Calculated properties

Calculations on Ga₇AgBa₂ [P4̄m2] with r2SCAN meta-GGA yield a heat of formation of -0.46 eV/atom.

Calculations on Al₄ZnFe₃ [P4/mmm] with r2SCAN meta-GGA yield a L* of 78, an a* of 1, a CIELAB yellow-blue coordinate b* of -1 and a CIELAB chroma C* of 2.

Calculations on Ca2TiO4 [P21/c] with r2SCAN meta-GGA yield a m_e* (DOS) of 4.1 m_e, a CB effective density of states at 300 K of 2e+20 cm⁻³, a gap to the next-higher conduction band of 0.00 eV, a m_h* of 6.8 m_e, a hole DOS effective mass of 7.6 m_e and a valence-band effective DOS at 300 K of 5.2e+20 cm⁻³.

With HSE06 hybrid DFT, we obtain for SnV2(P2O7)2 [P1] a theoretical minimum vertical gap between the valence and conduction bands of 3.20 eV and a theoretical band gap with SOC of 3.16 eV.

With r2SCAN+rVV10, we obtain for C₁₈H₂₈MnN₆O₂S₂ [P1̄] a ∂E_g/∂p of -104 meV/GPa, a theoretical ∂E_g/∂(ln V) of 1.14 eV, a theoretical volume deformation potential of the minimum direct band gap of 1.72 eV, a d ln μ/d ln V of the magnetic moment μ of 0.00 and a bulk modulus B of 10.9 GPa.

With r2SCAN+rVV10 shifted to the HSE06 gap, we obtain for Ga₂CaI₈ [C2/m] a n_b(589 nm) of 2.05, a refractive index at 589 nm at 4° to the c axis of 2.09 and a 589 nm index of refraction with vibration direction approximately normal to (100) of 2.11.

Calculations on Pd6Si2B [P-62m] with r2SCAN meta-GGA yield an Im ε_inter at ħω = 0.5 eV of 44, an Im ε_inter at ħω = 0.75 eV of 16, an Im ε_inter at ħω = 1 eV of 8.8, an Im ε_inter at ħω = 1.25 eV of 10, an Im ε_inter at ħω = 1.5 eV of 12 and an Im ε_inter at ħω = 2 eV of 15.

With r2SCAN meta-GGA, we obtain for Ga₂Pt₂Pd₇ [Imm2] a DOS at E_F of 0.60 per eV per atom.